| compound | symmetry | system | functional | remark | result |
|---|---|---|---|---|---|
| Pt diffusion along the (10-11)[1-210] symmetric tilt grain boundary in hcp Ru | - | - | DFT-r2SCAN | this method missed its lab check | activation enthalpy of diffusion in the [1$\bar{2}$10] direction, including any defect formation enthalpy 3.76 eV; activation enthalpy of diffusion in the [10$\bar{1}$$\bar{2}$] direction, including any defect formation enthalpy 4.36 eV; activation energy difference relative to bulk diffusion, along the easiest direction -1.27 eV; Q$_{gb}$,min − Q$_{bulk}$ + E$_{seg}$ -1.33 eV |
| alpha-Al2O3 | R-3c | Mn on Al's site, charge -1, spin 5/2, about C3 symmetry, nucleus: Al with 6 O at 1.80 to 2.00 Å, 3.16 Å from the atom with the most spin, mean of 3 alike | r2SCAN on HSE06 geometries | the isotropic part lacks core polarization | ²⁷Al isotropic hyperfine coupling constant 1.44 MHz; b(²⁷Al) = (A$_{∥}$ − A$_{iso}$)/2 0.63 MHz |
| germanium | Fd$\bar{3}$m | ordered alloy with Pb substituting for 1 of 16 Ge atoms, Ge$_{15}$Pb (F$\bar{4}$3m), uncharged cell, pure shear stress on (111) along [11$\bar{2}$], other stresses zero | HSE06 on r2SCAN geometries | on a coarse k-mesh that may miss the band edges | band gap at the r2SCAN peak stress (highest occupied to lowest unoccupied level, zero if the solute adds carriers) 0.00 eV |
| cubic hafnium carbide | Fm$\bar{3}$m | vacancy-assisted Al migration, on the C sublattice, in a pair with one C vacancy | RPBE on r2SCAN geometries | not checked against measurements | binding energy of the solute–vacancy pair (positive values mean binding) 0.09 eV |
| Rh(111) with no preadsorbed species | - | band of the in-plane vibration of H bonded to three Rh (8 modes per cell) at the reacting site after the step SiH3* → SiH2* + H* (earlier: SiH4 dissociates at its bond to H), computational cell 1.0 nm² in area | rev-vdW-DF2 | such values missed their lab check in r2SCAN+rVV10; two H had left the Si atom beforehand, which the equation doesn't show; the product may have lower forms | intensity-weighted ⟨ν̃_harm⟩ 765 cm⁻¹ |
| monoclinic zirconia | - | Cl–Ga defect pair (Cl$_{\mathrm{O}}$–Ga$_{\mathrm{Zr}}$), charge -1, spin 1/2, on the O site with 3 Zr at a mean 2.09 Å, about C1 symmetry, nucleus: Zr with 6 O at 2.12 to 2.29 Å and 1 Cl at 2.51 Å, with the most spin | DD-PBE0 on HSE06 geometries | hardly checked against measurements for such a metal; this charge is never the stable one; the orbital term is left out, and may be large; the isotropic part lacks core polarization | axial hyperfine parameter b of ⁹¹Zr (defined by A∥ = a + 2b) -11.0 MHz |
| GaS multilayer of 4 layers with stacking sequence AbbA, BccB, CbbC, BaaB | - | stacking listed bottom to top, anions in uppercase | r2SCAN+rVV10 | not checked against measurements | valence band edge vs. the vacuum level above the top surface (at 0.07 of the way along Γ→K) -5.981 eV; fraction of the VBM probability density in layer 1 from the bottom 13 %; fraction of the VBM probability density in layer 2 from the bottom 36 %; fraction of the VBM probability density in layer 3 from the bottom 37 %; fraction of the VBM probability density in layer 4 from the bottom 14 %; conduction band minimum at M relative to the top vacuum level -3.910 eV |
| amorphous gallium zinc oxide with an atomic Ga:Zn ratio of 1:5 | - | O atom (bonded to 1 Ga and 3 Zn; 3.41 Å from the defect) at an O vacancy (charge 0; the missing O was bonded to 1 Ga and 3 Zn; nearest metals Ga at 1.5 Å, Zn at 1.6 Å, Zn at 2.7 Å, Zn at 2.8 Å and Zn at 3.1 Å) | LAK on r2SCAN geometries | such values missed their lab check; a learned potential made the glass | ¹⁷O NMR quadrupolar coupling parameter C_Q 1.65 MHz |